{"compound": "bare Si(100), with buckled dimers (p(2×2))", "system": "Si atom (in C4H13N2Si; bonded to H and 2 N, and to Si of the surface) of reacted SiH(NMe2)3 (split into C4H13N2Si (on Si) and C2H6N (on Si)), coverage 0.85 per nm²", "method": "HSE06 ΔSCF on r2SCAN+rVV10 geometries", "remark": "its lab check passed, but had no case like this; other products may be lower", "Si 2p3/2 core ionization energy (relative to the vacuum level of the surface with no adsorbate, calibrated using one experimental peak) [eV]": 106.29, "ΔEB(Si 2p3/2) relative to the substrate line [eV]": 2.00}
{"compound": "dehydrated a-SiO2 (strained, exposed Si sites, 1.4 free OH nm⁻²)", "system": "surface Si atom (bonded to 4 O, and to S of the adsorbate; 1.5 Å below the adsorbate-free surface's top heavy atom) beside intact adsorbed EtSH, adsorbate coverage of 0.69 per nm²", "method": "r2SCAN ΔSCF on r2SCAN+rVV10 geometries", "remark": "its lab check passed, but had no case like this; one small patch, and a learned potential made the glass; the surface is metastable, as it has a lower form; at best metastable, as a reacted form is lower", "Si 2p3/2 core ionization energy (relative to the vacuum level of the surface with no adsorbate, calibrated using one experimental peak) [eV]": 109.25, "ΔEB(Si 2p3/2) relative to the substrate line [eV]": 0.44, "Si 2p3/2 BE shift from the substrate line (initial-state part only) [eV]": 0.87, "final-state component of the Si 2p3/2 CLS (referenced to the substrate line) [eV]": -0.43}